DFT results

At the PBEsol + Landauer transport level, fcc Ir(111) / ≈5 Å melt-quenched a-TaN / fcc Ir(111) (lowest-energy pick from 3 small samples, bottom up, close-packed rows parallel, leads twinned with respect to each other) (remark: the same calculation in r2SCAN missed its lab check on sharp joins of pure metals; a learned potential made the glass) shows a specific resistance of 4.64 fΩ m², a mean electron reflection probability of 90.0 % and a Landauer conductance per area of 0.1938 ×10¹⁵ S/m².
According to CCSD(T)//ωB97X-D3(BJ), the gas-phase dissociative electron attachment e⁻ + Se(OH)(OEt) → Se(OH) + OEt⁻ (remark: not checked against measurements) has a thermochemical threshold energy at 0 K of 0.86 eV.
At the r2SCAN level, a vacancy of O next to interstitial H in HfZrO4 (Pc) (polar orthorhombic phase, Hf and Zr in alternate (001) planes, charge -3, on the O site with 2 Zr at 2.04 to 2.16 Å and 1 Hf at 2.13 Å) (remark: such values missed their lab check, which had only other elements) shows an initial-state Zr 3d binding-energy shift from the perfect crystal (one atom 1.9 Å from the defect's centre) of -1.80 eV, an initial-state Zr 3d binding-energy shift from the perfect crystal (one atom 2.1 Å from the defect's centre) of -1.89 eV and an initial-state Zr 3d binding-energy shift from the perfect crystal (one atom 3.6 Å from the defect's centre) of -0.38 eV.
At the ωB97M-V//ωB97X-D3(BJ) level, the gas-phase dissociation Te(vinyl)Cl⁺ → TeCl + C2H3⁺ (remark: not checked against measurements) shows a dissociation energy at 0 K of 2.82 eV.
According to PBEsol ΔSCF on HSE06+D3(BJ) geometries, an O atom (bonded to 2 Hf at 1.92 to 1.97 Å with an angle of 136°; 6.6 Å into the amorphous HfO2 from the interface) in a stack of amorphous HfO2 on single-layer WS2 (remark: atoms' shifts narrowly missed their lab check; one small model of the interface) has a core-level O 1s binding-energy shift (relative to the mean line inside the amorphous HfO2) of -0.50 eV, an initial-state part of the O 1s shift (relative to the mean line inside the amorphous HfO2) of -0.45 eV and a final-state (screening) part of the O 1s shift (relative to the mean line inside the amorphous HfO2) of -0.05 eV.
At the r2SCAN level, an In atom (bonded to 5 O; 2.89 Å from the defect) at an O vacancy holding two H (charge 0; as two H on metals; the missing O was bonded to 4 In; nearest metals In at 2.0 Å, In at 2.1 Å, In at 2.9 Å, In at 3.2 Å and In at 3.6 Å) in In2O3 (amorphous) (remark: such values missed their lab check, which had only other elements; a learned potential made the glass; the structure isn't a minimum in HSE06) shows a quadrupole coupling C_Q of ¹¹⁵In of 277 MHz and a field-gradient asymmetry η of 0.73.
According to r²SCAN+rVV10, one H2O molecule in amorphous phase of Zr2Al2O7 (deepest energy well in a single cell, centered 2.08 Å from the closest atom of the undisturbed matrix, with a closest contact of 1.44 Å between H and O) (remark: not checked against measurements; a learned potential made the glass; for the intact gas, which may also react with the glass) has a solution energy (from the free gas, negative if bound) of -0.94 eV and a zero-point correction to the solution energy of 0.09 eV.
According to r2SCAN, scandium substituting for aluminum at the Σ3 (112)[1-10] symmetric tilt grain boundary in L1_2 Al3Sc (substituting on the most open Al site, one antisite atom per 1.64 nm²) (remark: not checked against measurements) has a segregation energy from a substitutional site in bulk Al3Sc (negative if bound) of -0.81 eV.
According to LAK on r²SCAN geometries, a Ga atom (neighbours O at 1.82, 1.88 and 1.90 Å; nearest metal Zn at 2.90 Å; 1.72 Å from the defect) with the most spin in its sphere at an O vacancy (charge +1; the missing O was bonded to 2 Ga and 1 Zn; nearest metals Ga at 1.7 Å, Ga at 1.7 Å, Zn at 2.0 Å, Zn at 3.1 Å and Zn at 3.5 Å) in non-crystalline In–Ga–Zn oxide with [In]:[Ga]:[Zn] = 1:3:6 (remark: a learned potential made the glass; this form is never the stable one in HSE06) has a net s spin on the atom (in its PAW sphere) of 0.141 electrons, a net p spin on the atom (in its PAW sphere) of 0.124 electrons and a net d spin on the atom (in its PAW sphere) of 0.002 electrons.
According to B3LYP-D4/C-PCM, the intermediate in the aqueous cleavage of the Si-O bond of Si(OH)3-OSi(OH)3 (a cluster model of SiO2) by water (4 further explicit waters, in pure water, associative path; at this point: adduct) has a Si-O distance (bond to the leaving group) of 1.807 Å.
At the r²SCAN-D4//ωB97X-D3(BJ) level, the pre-reactive complex for gas-phase ligand exchange between WO2Cl2 and Zn(C2H5)2 to form WO2(C2H5)Cl and Zn(C2H5)Cl (multiplicity = 1) (remark: not checked against measurements) shows an enthalpy at 298 K relative to the separated reactants of -23.4 kJ/mol.
At the HSE06//r²SCAN+rVV10 level, the reaction O(surface) + Cl2(g) → 2 Cl(surface) + 1/2 O2(g) on NiO(100) from a bare start, with 2.9 O per nm² substituted, each by 2 Cl (1.38 nm^2 surface supercell) (remark: not checked against measurements; a rebuilt layer, which a real surface needn't reach) shows a mean reaction energy (from zero up to this coverage) of -0.51 eV.
At the transition-state theory on ωB97M-V//r²SCAN+rVV10 level, the reaction Mo(CO)6 → Mo(CO)5* + CO at a full inhibitor layer of trimethoxy(phenyl)silane (bound by SiPh(OMe)3 + H* → SiC8H11O2* + CH4O; 2.1 per nm²) on amorphous SiO2 with 4.1 OH/nm² (1.45 nm² supercell, gas pressure 10 Pa) (remark: not checked against measurements; from a constrained structure, not a true saddle; one patch of a glass that a learned potential made; the slab has a lower form; with estimated vibrations) shows a log10 of the rate constant of the reaction from the adsorbed state in s⁻¹ (250 °C) of -3.6.
According to r²SCAN+rVV10//rev-vdW-DF2, *MoO2Br2 → *MoOBr2 + *O on Mo(110) predosed with bromine to 5.3 atoms nm⁻² (cell cross-section 1.12 nm^2) (remark: the same calculation in rev-vdW-DF2 missed its lab check on clean surfaces' barriers; the layer rearranges into a higher form than its reference, and a lower one may exist; the saddle has no imaginary mode on a rigid slab) has an activation barrier from the adsorbed reactant of 0.16 eV.
According to r²SCAN+rVV10, an O atom (bonded to C; O-C 1.14 Å; one of 2 alike) of intact adsorbed W(CO)6 on pristine MgO(100) (adsorbate coverage of 0.71 per nm²) has a height above the adsorbate-free surface's top heavy atom of 4.4 Å.
According to detailed balance with unit sticking on rev-vdW-DF2, CH3I adsorbed on Al-terminated θ-CuAl2(001) (remark: this method missed its lab check on binding energies) has a log10 of the desorption rate constant in s⁻¹ (200 °C) of 9.6, a log10 of the desorption rate constant in s⁻¹ (300 °C) of 10.4 and a log10 of the desorption rate constant in s⁻¹ (400 °C) of 10.9.
At the HSE06 level, Cu3Au-type HfRh3 (DFT-r2SCAN optimised crystal structure) shows a ballistic conductance per area (across the (001) plane) of 0.884 ×10¹⁵ S/m², a ballistic conductance per area (across the (110) plane) of 0.922 ×10¹⁵ S/m² and a ballistic conductance per area (across the (111) plane) of 0.960 ×10¹⁵ S/m².
According to r2SCAN, B on Al's site next to a vacancy of Al in wurtzite AlN (P63mc) (charge -3) has a Bader charge of N (one atom 1.1 Å from the defect's centre) of -2.29 e, a Bader charge of N (mean over 2 atoms 2.3 Å from the defect's centre) of -2.32 e, a Bader charge of Al (mean over 2 atoms 2.5 Å from the defect's centre) of 2.40 e, a Bader charge of Al (mean over 2 atoms 2.6 Å from the defect's centre) of 2.39 e, a Bader charge of N (one atom 2.6 Å from the defect's centre) of -2.32 e and a Bader charge of N (one atom 2.8 Å from the defect's centre) of -2.35 e.
At the r2SCAN level, a single N-for-O substitution in an amorphous oxide with cation composition In:Ga:Zn = 2:1:1 (at the oxygen site bound to zinc at 1.99 and 2.02 Å and to indium at 2.15 and 2.17 Å prior to defect formation) (remark: a learned potential made the glass; not checked against measurements, and a related check on crystals missed; a single hole may be bound too weakly; one site in one model; the holes would rather be in the valence band) shows a transition level below conduction band (+1/0) of 1.41 eV and a transition level above valence band (+1/0) of -0.15 eV.
According to r2SCAN, C2/m β-Ga2O3 with 2.5% Sb substitution on the Ga sublattice (9.5×10²⁰ dopants/cm³) (periodic neutral impurity centers of C_1h symmetry, 6 O in the first coordination shell, pristine r2SCAN lattice vectors, non-SOC calculation) (remark: not checked against measurements) has a computed mean energy of the impurity band in the gap (above the valence band edge) of 2.26 eV, a computed bottom of the impurity band in the gap (above the valence band edge) of 2.06 eV, a computed top of the impurity band in the gap (above the valence band edge) of 2.31 eV, a filling of the impurity band in the gap of 100 %, a share on Sb of the impurity band in the gap of 34 % and a share on Sb's neighbors of the impurity band in the gap of 51 %.
According to r²SCAN with semicore states, an O atom (bonded to 1 In and 2 Zn at 1.92 to 2.33 Å) in InGaZnO4 quenched into the amorphous state at 3 K ps⁻¹ (non-defective cell, melt-quench realization 2) (remark: such values missed their lab check; a learned potential made the glass) has a quadrupole coupling C_Q of ¹⁷O of 1.52 MHz.
At the a collision-limit estimate on ωB97M(2)//PBE0-D3(BJ) level, the gas-phase reaction InH2(CF3) → InH2 + CF3 (remark: not checked against measurements) shows a log10 of an upper bound on the high-pressure rate constant in s⁻¹ (200 °C) of -12.4, a log10 of an upper bound on the high-pressure rate constant in s⁻¹ (300 °C) of -7.3 and a log10 of an upper bound on the high-pressure rate constant in s⁻¹ (400 °C) of -3.7.
At the optB88-vdW//rev-vdW-DF2 level, the H-transfer step from adsorbed CH3CH to the Ir(111) surface, CH3CH* → CH3C* + H* (remark: not checked against measurements) shows a reaction energy (each species adsorbed separately) of -0.91 eV.
At the r2SCAN level, a Ga atom (bonded to 5 O at 1.86 to 2.06 Å) (the higher in coupling of 2 such) in indium gallium oxide (amorphous, 1 In per 2 Ga) (non-defective cell, melt-quench realization 1) (remark: such values missed their lab check; a learned potential made the glass) shows a quadrupole coupling C_Q of ⁷¹Ga of -16.2 MHz and a field-gradient asymmetry η of 0.63.